* RuFe3Lu2 (space group P63/mmc): r2SCAN bulk modulus 129 GPa
* BaFe2S4 (space group P4/nbm): r2SCAN bulk modulus 35 GPa
* NbRuBa2O6 (space group I41/amd): r2SCAN bulk modulus 177 GPa
* rhombohedral Fe17Y2N3: r2SCAN bulk modulus 154 GPa
* OsTh3H4O4 (space group P4/mmm): r2SCAN+rVV10 bulk modulus 175 GPa
* Bi2Sb2PoSe2 (space group R-3m): r2SCAN+D4 bulk modulus 34 GPa
* Ti4Cr2AlSn (space group P-4m2): PBEsol bulk modulus 120 GPa
* MoCrF6 (space group R-3): r2SCAN+U bulk modulus 32 GPa
* Ru3CrSi3 (space group Pnma): r2SCAN bulk modulus 237 GPa
* SbB2O3F3 (space group P-1): r2SCAN+rVV10 bulk modulus 29 GPa
* Ga5Rh2Co2Li2 (space group Cmcm): PBEsol bulk modulus 141 GPa
* LiMnAs (space group P4/nmm): r2SCAN+rVV10 bulk modulus 45 GPa